Computed values

Crystal & Space group & Theory & Optical reflectivity R at 450 nm [%] & Optical reflectivity R at 550 nm [%] & Optical reflectivity R at 633 nm [%] & Optical reflectivity R at 650 nm [%] \\
\hline
monoclinic sodium silver chloride (NaAgCl$_{5}$) & C2/c & r2SCAN+rVV10 & 8 & 17 & 17 & 17 \\